| compound | symmetry | case | theory | result |
|---|---|---|---|---|
| tetragonal ordered WGe0.5Si1.5 | P4mm | (110) slab, 4.6 Å film | rev-vdW-DF2 | work function 4.8 eV |
| TiSiO4 | P-6m2 | Al substituting for Si, 1 in 6 | PBE0 | computed widest gap near the Fermi level 5.147 eV; computed gap between filled and empty levels 0.832 eV; largest spin moment on one atom 0.173 μB |
| rhombohedral GaMgO4Sc | R3m | (11-20) slab, 6.7 Å film | PBE | mean distance to the nearest neighbour 1.940 Å; distance between the film's outermost nuclei 5.308 Å; shortest distance between two atoms 1.870 Å |
| monoclinic ordered TiSi0.875Ge0.125 | C2/m | neutral V_Ti (site 3 of 3), 32-atom cell | PBEsol | mean outward shift of the defect site's first shell of neighbours -0.054 Å; largest shift of a host atom 0.156 Å |